Calculated properties

Calculations on a Ga atom (neighbours O at 1.82, 1.86 and 1.87 Å; nearest metal Ga at 2.80 Å; 1.78 Å from the defect) at an O vacancy with one H 3.6 Å away (charge 0; as H on metal; the missing O was bonded to 2 Ga and 1 Zn; the metals nearest to the vacant site are Ga at 1.6 Å, Ga at 1.8 Å, Zn at 2.1 Å, Ga at 3.2 Å and Ga at 3.3 Å) in a-GaZnO (Ga:Zn = 2:1) with r²SCAN (remark: a learned potential made the glass; this form is never the stable one in HSE06) yield a s-channel spin population in the atom's projector augmented-wave sphere of 0.043 electrons, an atomic p spin population (PAW sphere) of 0.069 electrons and a n_d↑ − n_d↓ in the atom's PAW sphere of 0.017 electrons.

With HSE06 on r²SCAN geometries, we obtain for an H atom (neighbours Zn at 1.69 Å (which has 4 O), In at 1.78 Å (4 O); nearest O at 2.60 and 2.62 Å) at an O vacancy holding one H (charge 0; as H on metal; the missing O was bonded to 2 In, 1 Ga and 1 Zn; nearest metals In at 2.1 Å, Zn at 2.2 Å, In at 2.3 Å, Ga at 3.2 Å and Ga at 3.4 Å) in amorphous InGaZnO4 (cooled at 270 K/ps) (remark: a learned potential made the glass; it may ionize in a larger cell; this form is never the stable one in HSE06) a s-channel spin population in the atom's projector augmented-wave sphere of 0.011 electrons.